DFT results

KMgInSb2 (space group I-4m2) / DD-r²SCANH with spin-orbit coupling / lowest direct band-to-band transition energy minus band gap in DD-r2SCANH 0.04 eV
CsAg3Se2 (space group C2/m, no. 12) / DD-r²SCANH with spin-orbit coupling / lowest direct band-to-band transition energy minus band gap in DD-r2SCANH 0.00 eV
La2BrCl2 (space group C2/m, no. 12) / DD-r²SCANH with spin-orbit coupling / lowest direct band-to-band transition energy minus band gap in DD-r2SCANH 0.09 eV
Bi2O2Se (space group I4/mmm, no. 139) / DD-r²SCANH with spin-orbit coupling / lowest direct band-to-band transition energy minus band gap in DD-r2SCANH 0.84 eV
LuBiSe3 (space group C2/m, no. 12) / DD-r²SCANH with spin-orbit coupling / lowest direct band-to-band transition energy minus band gap in DD-r2SCANH 0.42 eV
MgInSe2 (space group I-4, no. 82) / DD-r²SCANH with spin-orbit coupling / lowest direct band-to-band transition energy minus band gap in DD-r2SCANH 0.77 eV
KMgCl3 (space group Pnma, no. 62) / DD-r²SCANH / lowest direct band-to-band transition energy minus band gap in DD-r2SCANH 0.00 eV
NaB2F7 (space group C2, no. 5) / DD-r²SCANH / lowest direct band-to-band transition energy minus band gap in DD-r2SCANH 0.02 eV
CaZn2N2 (space group P-3m1, no. 164) / DD-r²SCANH with spin-orbit coupling / lowest direct band-to-band transition energy minus band gap in DD-r2SCANH 0.00 eV
CuGaBr4 (space group P-42c, no. 112) / DD-r²SCANH with spin-orbit coupling / lowest direct band-to-band transition energy minus band gap in DD-r2SCANH 0.00 eV
Li2AuF5 (space group C2/c, no. 15) / DD-r²SCANH with spin-orbit coupling / lowest direct band-to-band transition energy minus band gap in DD-r2SCANH 0.00 eV
Ca3As4 (space group Fdd2, no. 43) / DD-r²SCANH with spin-orbit coupling / lowest direct band-to-band transition energy minus band gap in DD-r2SCANH 0.29 eV